compound  functional  calculated bandgap [eV]
thortveitite-type yttrium disilicate  HSE03  6.33